DFT results

delafossite PdCoO2 (R-3m), Ca substituting for Co, 1 in 7
functional: WC
remark: doubtful
electronic DOS in a window of about ±0.4 eV centered on the Fermi energy: 0.523 states/eV per atom

Zn$_{2}$AuMg (I-4m2), (100)-oriented surface, t$_{film}$ = 6.1 Å
functional: PET-MAD-S 1.6 (machine-learned potential)
specific surface energy: 1.0 J m-2